DFT results

Compound  Symmetry  Case  Method  Remark  Result
Rh atom dissolved interstitially in amorphous HfO2  -  in charge state 0, mean value across supercells  r²SCAN  a learned potential made the glass  Bader atomic charge of Rh at the TS of the hop 0.15 e; net spin moment at the transition state of migration 1 Bohr magnetons; distance from Rh to its nearest atom at the transition state of migration 2.06 Å; transition-state strain energy of the glass matrix for migration 1.28 eV
Ga-doped polar orthorhombic ZrO2 (Pca2₁) with Ga on 6.25% of cation sites and charge-compensating vacancies on 1.56% of O sites  -  (111)-oriented film, ε = +1% (biaxial), one Zr30Ga2O63 special quasirandom structure, monodomain, x1 along the long cell axis, x3 along P referenced to fluorite  GGA-PBEsol  not checked against measurements  piezoelectric coefficient e33 -1.18 C/m²; piezoelectric coefficient e31 -1.54 C/m²; piezoelectric coefficient e32 -1.82 C/m²; piezoelectric coefficient e15 -0.26 C/m²; piezoelectric coefficient e24 0.99 C/m²
rock-salt phase of Al0.75Sc0.25N containing 2.08 at.% Zn (cation basis) and 2.08 at.% O (anion basis)  -  fully relaxed, single Al35Sc12ZnN47O SQS  LDA  the same calculation in r2SCAN+rVV10 missed its lab check  ΔE vs. wurtzite (B4) 64.3 meV per formula unit
polar orthorhombic hafnium oxide  Pca21, No. 29  Ti-for-Hf substitution next to a C-for-O substitution, charge -2, at a 4-fold site of O, C1 symmetry, local vibrational mode: the only one, mainly a stretch of Ti-C  HSE06 at r2SCAN's lattice  its lab check passed, but had no case like this  harmonic vibrational frequency 918 cm-1
amorphous gallium zinc oxide with an atomic Ga:Zn ratio of 1:5  -  Zn atom (neighbours O at 1.94, 1.95, 2.09 and 2.26 Å; nearest metal Zn at 2.78 Å; 2.32 Å from the defect) at an O vacancy (charge +1; the missing O was bonded to 4 Zn; nearest metals Zn at 1.8 Å, Zn at 2.3 Å, Zn at 2.5 Å, Zn at 2.7 Å and Zn at 3.1 Å)  HSE06 on r2SCAN geometries  not checked against measurements; a learned potential made the glass; it may ionize in a larger cell; the isotropic part lacks core polarization; this form is never the stable one in HSE06  zinc-67 isotropic hyperfine constant 14.6 MHz; ⁶⁷Zn hyperfine principal value (smallest in magnitude) 12.6 MHz; ⁶⁷Zn hyperfine tensor eigenvalue of second-largest magnitude 13.5 MHz; largest-magnitude principal value of the ⁶⁷Zn hyperfine tensor 17.6 MHz
titanium silicon carbide (Ti3SiC2)  P63/mmc, No. 194  vacancy-mediated migration of Co, substitutional on the Si site, paired with V_Si  PBEsol on r2SCAN geometries  the same calculation in r2SCAN missed its lab check; a lower path may be missing; diffusion in real samples may be far faster  activation energy for diffusion including the vacancy formation energy relative to bulk silicon 3.20 eV
a-InGaZnO4 (cooling rate 3 K/ps)  -  O atom (bonded to 2 In, 1 Ga and 1 Zn at 1.98 to 2.44 Å), undefected host, quenched structure no. 4  r²SCAN  such values missed their lab check; a learned potential made the glass  C_Q (e²qQ/h) of ¹⁷O 2.56 MHz; quadrupolar asymmetry 0.72
bilayer of WSSe (Se-W-S from the bottom) on MoSe2 in AbA AbA stacking  -  atomic planes listed from the bottom, A/B/C for anions, layers strained to share one in-plane unit cell  optB86b-vdW  not checked against measurements; sensitive to the choice of valence shells  stacking energy relative to AbA BcB 67.69 meV per unit cell; vertical distance between the nearest atomic planes of adjacent layers 3.801 Å
bare Si(100), with buckled dimers (p(2×2))  -  N atom (bonded to 2 C and Hf, and to Si of the surface; one of 2 alike) of intact adsorbed HfCp(NMe2)3, coverage 0.85 per nm²  PBEsol ΔSCF on r2SCAN+rVV10 geometries  not checked against measurements; partly dissociated, with a bond stretched by over 18%  N 1s binding energy shift vs. N bound to 2 C and Hf in HfCp(NMe2)3 vapor 1.71 eV
gaseous Nb(NH2)2  -  name: diamidoniobium  CCSD(T)//ωB97X-D3(BJ)  not checked against measurements  ionisation energy (vertical) 6.86 eV; adiabatic IP 6.37 eV
(La, Al) co-substituted perovskite SrTiO3 (1 La on Sr sites and 1 Al on Ti sites per 4 formula units)  -  most stable of the configurations considered, (001) layer under +3% equibiaxial strain, sp. gr. P1, a ≤ b (pseudocubic)  r2SCAN+rVV10  this method missed its lab check; for one orientation of the dopants; the cell is polar, so this may be a frozen ferroelectric's response; r2SCAN+rVV10 missed a lab check of how strain shifts anatase's soft mode; omits the quantum motion that keeps real SrTiO3 non-polar  soft-mode wavenumber along a 121 cm-1; soft-mode frequency ωs in the b direction 47 cm-1; soft TO mode frequency for E ∥ c 138 cm-1; soft-mode fraction of the ionic dielectric constant along a 0.11; fraction of the b-axis ionic permittivity due to the soft mode 0.32; fraction of the c-axis ionic permittivity due to the soft mode 0.16
NH2/NH-terminated β-Si3N4(0001) with 6.0 NH2 nm⁻² and 6.0 NH nm⁻²  -  C atom (in CH3O3S, which has no bond to the surface; bonded to 3 H and S) of reacted MeSO3H (split into CH3O3S (with no bond to the surface) and H (on N)), 0.67 nm⁻² coverage  r2SCAN+rVV10  other products may be lower  C-H bond distance 1.09 Å; C-S bond distance 1.77 Å; z coordinate relative to the highest non-hydrogen atom of the slab without adsorbate 3.8 Å